According to r²SCAN+rVV10, the reaction InMe3 → InMe2* + Me* (dissociative adsorption) on bare monoclinic-phase HfO2(-111) (simulation cell of area 1.31 nm²) (remark: the saddle may be that of another motion; so low a frequency is only rough) has a lower bound on the magnitude of the unstable-mode frequency at the transition state of 56 1/cm.
According to r²SCAN+rVV10, the reaction I* + H* → HI(g) (recombinative desorption) at the two atoms of one dimer (Si-I and Si-H) on silicon (001)-2x1 passivated with chlorine except at the sites involved (simulation cell of area 2.36 nm²) (remark: the saddle may be that of another motion; so low a frequency is only rough) has a lower bound on the magnitude of the unstable-mode frequency at the transition state of 124 1/cm.
At the r²SCAN+rVV10 level, the etch step Cl2(g) → Cl (on a further Ge) + Cl (on a further Ge), with the surface's Ge-Ge and Ge-Ge parted, and Ge-H formed (the first reaction of Cl2 near the Ge-Ge back bond of (*Ge)GeCl3; once the site has reacted with 2 HCl) on H-Ge(111) surface with each top Ge atom singly terminated (in-plane cell area of 1.25 nm²) (remark: so low a frequency is only rough) shows a lower bound on the wavenumber of the unstable (imaginary) mode at the TS of 100 1/cm.
At the r²SCAN+rVV10 level, the reaction O-Zr(NEtMe)3* + H2O + H2O → O-Zr(NEtMe)2(OH)* + HNEtMe + H2O (co-reactant's ligand exchange; following O-H* + Zr(NEtMe)4 → O-Zr(NEtMe)3* + HNEtMe; the grafted Zr is bonded to one O and one OH of the surface) on SiO2(101) (α-cristobalite, 4.9 single silanols/nm²) (simulation cell of area 1.63 nm²) (remark: other bonds change too) shows a lower bound on the magnitude of the unstable-mode frequency at the transition state of 661 1/cm.
According to r²SCAN+rVV10, the reaction N-SiH(NMe2)2* + NH3 + NH3 → N-SiH(NH2)(NMe2)* + HNMe2 + NH3 (co-reactant's ligand exchange; following N-H* + SiH(NMe2)3 → N-SiH(NMe2)2* + HNMe2; the grafted Si is bonded to one NH of the surface) on (0001) face of β-Si3N4 bearing 6.0 NH2 and 6.0 NH per 100 Å² (simulation cell of area 1.50 nm²) (remark: so low a frequency is only rough) has a lower bound on the magnitude of the unstable-mode frequency at the transition state of 139 1/cm.
At the r²SCAN+rVV10 level, the etch step (*O)Si(OH)3 + H2O(g) + H2O(g) → *OH + H2O(g) + Si(OH)4(g) (H2O breaking the last Si-O back bond, with a second H2O as the proton's relay; once the site has reacted with 2 H2O) on amorphous Si2N2O with 1.7 × 10¹⁴ NH2/cm², 3.4 × 10¹⁴ OH/cm² and 3.4 × 10¹⁴ NH/cm² (Si site with initial Si-O bond lengths of 1.62, 1.62, 1.63 and 1.63 Å, cleavage of the 1.62 Å bond, 1.18 nm² surface cell) (remark: one patch of a glass that a learned potential made; one site of one small amorphous model; the surface is metastable, as it has a lower form) shows a lower bound on the wavenumber of the unstable (imaginary) mode at the TS of 284 1/cm.
At the r²SCAN+rVV10 level, the reaction O-InEt2* + H2O → O-InEt(OH)* + C2H6 (co-reactant's ligand exchange; following O-H* + InEt3 → O-InEt2* + C2H6; the grafted In is bonded to one O and two OH of the surface) on hydroxylated β-Ga2O3(010), with 5.8 terminal OH and 5.8 bridging OH per nm² (1.37 nm² cell) (remark: the saddle covers only a later part of the step) shows a νi(TS), lower bound of 1051 1/cm.
According to r²SCAN+rVV10, the reaction H2O(g) + H* → OH* + H2(g) (exchange with a surface group; the molecule's H atom bonds to the surface group's H atom, and the rest of the molecule stays on the surface) at a surface Al atom on otherwise clean AlN(11-20) surface (simulation cell of area 1.07 nm²) (remark: the saddle may be that of another motion; so low a frequency is only rough) has a lower bound on the magnitude of the unstable-mode frequency at the transition state of 116 1/cm.